Calculated properties

At the r2SCAN-D4 (PySCF, basis: jun-cc-pV(Q+d)Z) level, the compound F3Si–OCF3 shows a reaction energy with an F atom of -1.378 eV.